Simulation summary

## hexagonal potassium hexafluorophosphate (P63/m, No. 176)
DFT (r2SCAN) results
magnetic moment: 0.0 μB per atom

## cubic niobium monoxide (Pm-3m, No. 221)
DFT (PBE) results
compression modulus: 244 GPa

## monoclinic Sr4SiI2Br2 (C2/m, No. 12)
r2SCAN+rVV10 results
compression modulus: 18 GPa

## monoclinic Bi2HBO5 (Cm, No. 8)
DFT (r2SCAN) results
ρ: 7.27 g/cc
E_hull (compound itself excluded from the hull): 58 meV per atom
cohesive energy per atom: 4.62 eV/atom